Within PBEsol on HSE06 geometries, an O vacancy (charge 0; 1.1 Å into the amorphous Al2O3 from the interface at the Ga face (0001) of GaN; nearest its centre are Al at 1.7 Å, Ga at 1.8 Å and Al at 2.2 Å) in a stack of Al2O3/GaN(0001) stack (remark: atoms' shifts narrowly missed their lab check; one small model of the interface; the glass has partly ordered) is found to have an initial-state N 1s binding-energy shift caused by the defect (one atom 3.1 Å from the defect's centre) of -0.10 eV, an initial-state O 1s binding-energy shift caused by the defect (mean over 2 atoms 3.1 Å from the defect's centre, the lower in value of 2 sorts there) of -0.04 eV, an initial-state O 1s binding-energy shift caused by the defect (one atom 3.1 Å from the defect's centre, the higher in value of 2 sorts there) of 0.06 eV, an initial-state N 1s binding-energy shift caused by the defect (one atom 3.2 Å from the defect's centre) of -0.22 eV, an initial-state O 1s binding-energy shift caused by the defect (one atom 3.2 Å from the defect's centre) of 0.00 eV and an initial-state N 1s binding-energy shift caused by the defect (one atom 3.4 Å from the defect's centre) of -0.10 eV.